P21/c Hf0.25Zr0.75O2 with 6.25% of the cations replaced by Al, charge-balanced by O vacancies at 1.56% site concentration, cell and ions relaxed to zero stress, single Zr23Hf7Al2O63 SQS cell | HSE | average low-frequency dielectric constant at constant strain: 18.2 | ε_min^S (static, smallest principal value): 15.6 | intermediate principal static dielectric constant (strain-clamped): 18.6 | highest principal component of the static clamped-strain permittivity: 20.3
perovskite SrHfO3 with 1 Bi and 1 Li both substituting for Sr per 8 formula units, minimum-energy configuration among those sampled, fully optimized, Pm symmetry, a ≤ b ≤ c in pseudocubic notation, monodomain, clamped-cell response at 0 K | GGA-PBEsol (remark: the same calculation in r2SCAN+rVV10 missed its lab check; a very soft mode makes the permittivity uncertain along one axis; the cell is polar, so this may be a frozen ferroelectric's response) | mean static dielectric constant ε0: 47.9 | static dielectric tensor component εaa: 40.3 | static dielectric constant along b: 28.5 | total (ionic + electronic) dielectric constant in the c direction: 75.1
scandium- and chlorine-doped tetragonal Hf0.5Zr0.5O2 (space group P42/nmc) with Sc on 6.25% of the cation sites and Cl on 3.12% of the anion sites, cell and ions relaxed to zero stress, single Hf15Zr15Sc2O62Cl2 SQS cell | r²SCAN (remark: the same calculation in r2SCAN+rVV10 missed its lab check; the tetragonal cell is distorted, and is tetragonal only on average) | average low-frequency dielectric constant at constant strain: 32.5 | ε_min^S (static, smallest principal value): 20.1 | intermediate principal static dielectric constant (strain-clamped): 37.0 | highest principal component of the static clamped-strain permittivity: 40.3
tetragonal (P42/nmc) ZrO2 with Al on 3.12% of the cation sites and H on 1.56% of the anion sites, stress-free, one quasi-random Zr31AlO63H cell | r²SCAN+rVV10 (remark: this method missed its lab check) | average low-frequency dielectric constant at constant strain: 44.5 | ε_min^S (static, smallest principal value): 18.7 | intermediate principal static dielectric constant (strain-clamped): 56.3 | highest principal component of the static clamped-strain permittivity: 58.6